Simulation summary

Q: What does rev-vdW-DF2 give for Ni(CH3N(CH3)CH2C(CH3)O)* on Al-terminated NiAl(100)?
A: The d_min(Ni–Al), adsorbate Ni to surface Al is 2.33 Å, the minimum Ni-Ni bond length between adsorbate and surface is 2.60 Å, the d_min(C–Al), adsorbate C to surface Al is 2.15 Å, the d_min(O–Al), adsorbate O to surface Al is 1.77 Å, the maximum C-C bond length within the adsorbate is 1.54 Å and the C–O bond distance in the adsorbate is 1.44 Å.